Simulation summary

When intermetallic Cu<sub>7</sub>PbSn (space group #129) is calculated with DFT (PBE), the total magnetic moment per atom is 0.00 μB/atom.
When intermetallic Ti<sub>5</sub>Nb<sub>8</sub> (space group #87) is calculated with DFT (PBEsol), the E<sub>f</sub> is 0.04 eV atom⁻¹.
We ran r2SCAN+D4 on HfGeTe<sub>4</sub> (space group #36) and found that its ΔE<sub>vac</sub> across an isolated layer is 0.00 eV.
We ran DFT (PBE) on KNaTe (space group Pnma) and found that its E<sub>f</sub> is -1.01 eV atom⁻¹.
When Mn<sub>2</sub>TiIrO<sub>6</sub> (manganese titanium iridium oxide) (space group #146) is calculated with r2SCAN+U, the maximum magnetic moment on an individual atom is 4.01 μ_B, the net magnetization is 0.96 T, the magnitude of the spin polarisation P at the Fermi energy is 100 % and the energy of the lowest non-ferromagnetic order relative to the ferromagnetic state is 16.3 meV per magnetic atom.
We ran r2SCAN+rVV10 on KAc<sub>2</sub>CuSe<sub>4</sub> (potassium actinium copper selenide) (space group #122) and found that its density ρ is 6.48 g/cm^3, its energy relative to the most stable decomposition products is 43 meV/atom and its cohesive energy of the solid is 4.74 eV atom⁻¹.
We ran HSE06, on the structure from r2SCAN+rVV10, of the electrons alone on sodium lanthanum disulfide (NaLaS<sub>2</sub>) (space group #166) and found that its index of refraction calculated with HSE06 is 2.159 and its HSE06 birefringence is 0.228.
When UOsB<sub>4</sub> (uranium osmium boride) (space group #55) is calculated with r2SCAN meta-GGA (remark: the magnetic order is undecided), the maximum magnetic moment on an individual atom is 1.52 μ_B, the net magnetization is 0.00 T, the magnitude of the spin polarisation P at the Fermi energy is 0.0 % and the energy of the lowest non-ferromagnetic order relative to the ferromagnetic state is -8 meV per magnetic atom.
When disodium metasilicate (Na<sub>2</sub>SiO<sub>3</sub>) (space group #12) is calculated with r2SCAN meta-GGA, the theoretical smallest valence-to-conduction band separation at the same k-point is 5.68 eV.
We ran DFT (PBE) on ordered K<sub>2.5</sub>Li<sub>0.5</sub>OI (space group #55) and found that its total magnetic moment per atom is 0.00 μB/atom.
We ran r2SCAN+rVV10 on Sr2Pd2Sb (space group C2/c) and found that its volume per atom is 24.7 Å3/atom.
When Mg(OH)<sub>2</sub>·H<sub>2</sub>O (space group #4) is calculated with r2SCAN+rVV10, the E<sub>f</sub> is -1.56 eV atom⁻¹.
When CuNiF4 (space group I41md) (element: Cu) is calculated with r2SCAN+U+V (U and V by linear response), the r2SCAN+U+V max. site moment is 1.77 μ_B.
We ran r2SCAN meta-GGA on Li<sub>4</sub>SeS<sub>2</sub> (space group #8) and found that its E<sub>f</sub> is -1.18 eV atom⁻¹.
When Cs2(N3)Br (space group I4/mmm) is calculated with HSE06 hybrid DFT, the theoretical bandgap is 5.35 eV.
When Mn<sub>12</sub>F<sub>23</sub> (manganese fluoride) (space group #1) is calculated with r2SCAN+U+rVV10, the E<sub>f</sub> is -2.86 eV atom⁻¹.
We ran HSEsol on Cs2PbI2Cl2 (space group I4/mmm) and found that its theoretical bandgap is 2.97 eV. Experimentally, it has an optical gap of 3.01 eV (diffuse reflectance).
When Ba3P14 (space group C2) is calculated with an optimally tuned hybrid (PBE-based), the tuned short-range Fock exchange fraction α is 20.4 % and the mean-square spread of the Wannier orbital chosen for optimal tuning is 3.63 Å².
When Pm<sub>3</sub>Ac<sub>2</sub>S<sub>4</sub> (promethium actinium sulfide) (space group #164) is calculated with r2SCAN+rVV10, the volume per atom is 27.2 Å3/atom.
We ran r2SCAN meta-GGA on Cu<sub>3</sub>BS<sub>3</sub> (space group #9) and found that its volume per atom is 15.4 Å3/atom.
We ran r2SCAN+rVV10 on Rb<sub>6</sub>(O<sub>2</sub>)Br<sub>4</sub> (space group #167) and found that its total magnetic moment per atom is 0.00 μB/atom.
We ran r2SCAN meta-GGA on CaNpNi8B2 (space group P6/mmm) and found that its E<sub>f</sub> is -0.35 eV atom⁻¹.
When Ti<sub>4</sub>H<sub>5</sub> (titanium hydride) (space group #215) is calculated with r2SCAN meta-GGA, the density ρ is 3.99 g/cm^3, the energy relative to the most stable decomposition products is 32 meV/atom, the cohesive energy of the solid is 3.81 eV atom⁻¹ and the total DOS at the Fermi energy is 0.56 per eV per atom.
When half-Heusler MnPdSb is calculated with r2SCAN meta-GGA, the density ρ is 7.87 g/cm^3, the energy relative to the most stable decomposition products is -70 meV/atom, the cohesive energy of the solid is 3.77 eV atom⁻¹ and the total DOS at the Fermi energy is 0.30 per eV per atom.
We ran r2SCAN+rVV10 on SrCa<sub>2</sub>Br<sub>6</sub> (strontium calcium bromide) (space group #60) and found that its density ρ is 3.57 g/cm^3, its energy relative to the most stable decomposition products is 19 meV/atom and its cohesive energy of the solid is 4.01 eV atom⁻¹.
When yttrium sulfide fluoride (YSF) (space group #186) is calculated with r2SCAN meta-GGA, the total magnetic moment per atom is 0.00 μB/atom.
We ran r2SCAN meta-GGA on intermetallic LiYbSn (space group #187) and found that its total magnetic moment per atom is 0.03 μB/atom.
We ran r2SCAN+rVV10 on K<sub>3</sub>Sc(PO<sub>4</sub>)<sub>2</sub> (space group #147) and found that its E<sub>f</sub> is -2.83 eV atom⁻¹.
When cobalt dichloride (CoCl<sub>2</sub>) (space group #164) is calculated with r2SCAN+rVV10, the density ρ is 3.72 g/cm^3, the energy relative to the most stable decomposition products is 33 meV/atom and the cohesive energy of the solid is 3.58 eV atom⁻¹. When CoCl2 (CdCl2 type, R-3m) is measured, the density is 3.356 g/cm³. When CoCl2 (R-3m) is measured, the cohesive energy is 3.47 eV per atom.
We ran r2SCAN meta-GGA on intermetallic VCo (space group #221) and found that its density ρ is 7.57 g/cm^3, its energy relative to the most stable decomposition products is -48 meV/atom, its cohesive energy of the solid is 4.85 eV atom⁻¹ and its total DOS at the Fermi energy is 0.42 per eV per atom.
We ran r2SCAN+U on Fe<sub>11</sub>O<sub>16</sub> (iron oxide) (space group #5) and found that its maximum magnetic moment on an individual atom is 3.99 μ_B.
We ran r2SCAN meta-GGA on quartz-type germanium oxide (non-spin-polarized) and found that its E<sub>f</sub> is -1.76 eV atom⁻¹. In the lab, GeO2 (quartz type, P3121) shows a formation enthalpy of -131.7 kcal/mol.